When Cs2PtSe16 (cesium platinum selenide) (P-4b2) is calculated with r2SCAN+rVV10, the net spin moment is 0.00 μB per atom.
We ran PBEsol on TiB4 (Immm) and found that its net spin moment is 0.00 μB per atom.
We ran r²SCAN on NbO-type molybdenum mononitride and found that its net spin moment is 0.00 μB per atom.
When La2NpO4S (R-3m) is calculated with r2SCAN+U (remark: the magnetic order is undecided), the net spin moment is 0.38 μB per atom.
When ilmenite-type ZnSiO3 (R-3) is calculated with r²SCAN, the net spin moment is 0.00 μB per atom.
When Pr3HfSb5 (praseodymium hafnium antimonide) (P63/mcm) is calculated with r²SCAN (remark: 4f moments left out), the net spin moment is 0.00 μB per atom.
We ran r²SCAN on YGaSi (yttrium gallium silicide) (P-6m2) and found that its net spin moment is 0.00 μB per atom.
When TbFe4As3 (C2/m) is calculated with r²SCAN (remark: 4f moments left out), the net spin moment is 0.00 μB per atom.
We ran rev-vdW-DF2 on Pd2B (palladium boride) (R-3m) and found that its net spin moment is 0.00 μB per atom.
When Sr3W2O9 (strontium tungsten oxide) (C2/c) is calculated with r²SCAN, the net spin moment is 0.00 μB per atom.
We ran HSE06 on BaCo(SO4)2 (R-3) (remark: the magnetic order is undecided) and found that its net spin moment is 0.25 μB per atom.
When K4Ca3LaMn8Sn4Sb4 (P4mm) is calculated with r²SCAN (remark: the magnetic order is undecided), the net spin moment is 0.03 μB per atom.
When HfNbONS2 (R3m) is calculated with r2SCAN+rVV10, the net spin moment is 0.00 μB per atom.
We ran r2SCAN+U on Ni2Nb3SbO12 (Cmm2) and found that its net spin moment is 0.00 μB per atom.
We ran r²SCAN on Ta2NbVIr4Ge4 (I-42m) and found that its net spin moment is 0.00 μB per atom.
We ran r2SCAN+U on rhodium orthovanadate (Cmm2) and found that its net spin moment is 0.00 μB per atom.
We ran PBEsol on LiYMgWN4 (Pc) and found that its net spin moment is 0.00 μB per atom.
We ran r2SCAN+rVV10 on Y9Bi2Te8 (R-3m) and found that its net spin moment is 0.00 μB per atom.
We ran r2SCAN+U on trirutile cobalt(II) tantalate and found that its net spin moment is 0.00 μB per atom.
We ran r2SCAN+rVV10 on ordered K2AgIn0.25Al0.75As2 (Pccm) and found that its net spin moment is 0.00 μB per atom.
We ran r²SCAN on Hf2TiNbN4 (hafnium titanium niobium nitride) (I-4m2) (remark: the magnetic order is undecided) and found that its net spin moment is 0.00 μB per atom.
We ran r²SCAN on AgCuSb2Se4 (C2/c) and found that its net spin moment is 0.00 μB per atom.
When ordered In0.25Ga0.75S (Pnma) is calculated with r2SCAN+rVV10, the net spin moment is 0.00 μB per atom.
We ran r2SCAN+rVV10 on PbCd(BO3)2 (R-3) and found that its net spin moment is 0.00 μB per atom.
We ran HSE06 on SrZnTaN3 (strontium zinc tantalum nitride) (Cc) and found that its net spin moment is 0.00 μB per atom.
We ran HSE06+D3 on TaW2ReS8 (tantalum tungsten rhenium sulfide) (Amm2) and found that its net spin moment is 0.00 μB per atom.
When YCuO2 (yttrium copper oxide) (P2/c) is calculated with r²SCAN, the net spin moment is 0.00 μB per atom.
We ran r2SCAN+U on Tl2CuAuO2 (thallium copper gold oxide) (F222) and found that its net spin moment is 0.00 μB per atom.
We ran r²SCAN on SrBiHfO4 (strontium bismuth hafnium oxide) (I4mm) and found that its net spin moment is 0.00 μB per atom.
We ran r²SCAN on Tl3ReO6 (thallium rhenium oxide) (P-1) and found that its net spin moment is 0.00 μB per atom.
When Bi4InS7 (bismuth indium sulfide) (Cm) is calculated with r2SCAN+rVV10, the net spin moment is 0.00 μB per atom.
When CdScInO4 (cadmium scandium indium oxide) (Pnma) is calculated with r²SCAN, the net spin moment is 0.00 μB per atom.